PtCoFe6 in P4/mmm, no. 123 by SCAN -> D(E) averaged from about 0.4 eV below to about 0.4 eV above EF 0.486 states/eV per atom, spin polarization around the Fermi energy -45.04 %, maximum spin magnetic moment on a single atom 2.962 μB
Sc2Zr2Ti3MnP4 in Cmm2 by SevenNet-l3i5 (machine-learned potential) -> formation enthalpy -1.0 eV atom⁻¹
barium disilicide in P4332, no. 212, Ge_Si, 1 in 32 by optB88-vdW (remark: doubtful: it includes the strain energy of another functional's geometry) -> substitution energy -0.2 eV
melilite-type CoBa2Si2O7 by vdW-DF2 -> maximum spin magnetic moment on a single atom 2.551 μB
InAgMg2Se4(010) in Cm, no. 8, 10.6 Å film by HSE -> mean NN distance 2.538 Å, separation of the film's two opposite outermost atomic planes 9.230 Å, shortest nearest-neighbor distance 2.449 Å
SnPtTa6 in Pm-3, no. 200, V_Pt[0], 32-atom cell by GGA-PBEsol -> D(E) averaged from about 0.4 eV below to about 0.4 eV above EF 1.079 states/eV per atom
SnTaTi(001) in I4/mmm, no. 139, 7.3 Å film by GGA-PBEsol -> work function 4.2 eV
ZrSc2N2(11-20) in R-3m, no. 166, 9.6 Å film by GGA-PBEsol -> D(E) averaged from about 0.2 eV below to about 0.2 eV above EF 0.609 states/eV per atom
LaO2(010) in Immm, no. 71, 13.2 Å film by BLYP -> electron affinity (EA) 1.3 eV
SrLaY2Co in P4/mmm, neutral Sr vacancy, 30-atom cell by r²SCAN -> average outward displacement of the defect's nearest neighbors -0.069 Å, maximum displacement of a host atom from its unrelaxed position 0.163 Å
Mn3Zr3Ge2Si(10-10) in P-62m, no. 189, 5.7 Å film by HSE -> D(E) averaged from about 0.2 eV below to about 0.2 eV above EF 0.527 states/eV per atom, spin polarization around the Fermi energy -27.19 %, maximum spin magnetic moment on a single atom 3.812 μB
Mn2Ga2Se5 in P-3m1, sheet, 2 layers by r2SCAN+rVV10 (remark: not the ground state; doubtful) -> spin polarization around the Fermi energy 68.16 %
Ga4CoRh2La(11-20) in R-3m, no. 166, 6.2 Å film by r²SCAN -> work function 4.1 eV
Ti2Ta3C5 in R-3m, no. 166, V_Ta[0] (site 2 of 2), 40-atom cell by GGA-PBEsol -> D(E) averaged from about 0.4 eV below to about 0.4 eV above EF 0.246 states/eV per atom
InLaF6 in Fm-3m, no. 225, H_i[0], 32-atom cell by GGA-PBEsol -> M_tot per cell 1 μB
AsP3 in P-1, no. 2 by RPA@r2SCAN -> formation enthalpy 0.0 eV atom⁻¹
Zn3Pd2Sc in P6/mmm, no. 191, Pt_Pd, 16.7% Pt by GGA-PBEsol -> D(E) averaged from about 0.4 eV below to about 0.4 eV above EF 0.547 states/eV per atom
Ir4CaSi2 in P42/mnm, no. 136, V_Ir[0], 28-atom cell, from the pure elements by rev-vdW-DF2 (remark: doubtful: it includes the strain energy of another functional's geometry) -> E_f 1.7 eV
Co4YBaP4 in P4/mmm, no. 123, N_i[0], 40-atom cell, from the pure elements by GGA-PBEsol -> E_f -0.2 eV
BiIn2SbTe4 in P2/m, no. 10, I_Te (next to 2 Bi, 3 In and 1 Sb), 1 in 16 by r2SCAN+D3(BJ) (remark: doubtful: it includes the strain energy of another functional's geometry) -> substitution energy 0.1 eV
Co3Ir(11-20) in P-6m2, no. 187, 3.9 Å film by GGA-PBEsol -> γ_surf 2.9 J m-2
ZrBi3Na3S8 in R-3m, no. 166 by GGA-PBEsol -> formation enthalpy -0.9 eV atom⁻¹
Rh2YB2C(100) in I4/mmm, no. 139, 7.5 Å film by r2SCAN+SOC (remark: doubtful: it includes the strain energy of another functional's geometry) -> γ_surf 2.0 J m-2
In3ZnBa in I4mm, no. 107 by PBEsol+D3(BJ) -> D(E) averaged from about 0.2 eV below to about 0.2 eV above EF 0.371 states/eV per atom